Computed values

- orthorhombic HgSrPBr [Pmm2]: PET-OMAD-S+D3(BJ) (machine-learned potential) lowest optical phonon frequency at Γ (imaginary shown as negative) 58.57 cm^-1
- monoclinic Ge$_{3}$Hf$_{3}$N$_{8}$ [Cc]: SevenNet-0 (machine-learned potential) lowest optical phonon frequency at Γ (imaginary shown as negative) 58.46 cm^-1
- GeSi5 [Imm2], at 2 GPa: GFN1-xTB (tight binding) lowest optical phonon frequency at Γ (imaginary shown as negative) 96.66 cm^-1
- monoclinic Ge$_{2}$Si [C2/m], under an applied pressure of 4 GPa: GFN1-xTB (tight binding) lowest optical phonon frequency at Γ (imaginary shown as negative) 63.49 cm^-1